{"formula": "La6Mg5Sn", "sg": "Cmmm", "xc": "r2SCAN", "optical dielectric constant (real part, 633 nm)": -5.9, "ε″(633 nm)": 20}
{"formula": "sodium protactinium oxide Na5PaO5", "sg": "C2/m, #12", "xc": "r2SCAN", "energy separation between the two highest valence bands [eV]": 0.07}